Calculated properties

| Formula | Space group | Case | Method | Remark | Result |
|---|---|---|---|---|---|
| NiCoO2 | R-3m | (11-20) biaxial strain, ε = -1.2% | SevenNet-l3i5 (machine-learned potential) | doubtful: it relaxed to a cell whose proportions differ from the given one's by over 8% | atomic volume 9.7 Å³/atom |
| TiCrCN | Cm | - | GGA-PBEsol | - | a 5.063 Å; b 2.991 Å; c 5.044 Å; mass density 5.824 g/cc; average distance from each atom to its closest neighbor 2.052 Å; ∠(a, c) of the conventional cell 110.0 deg |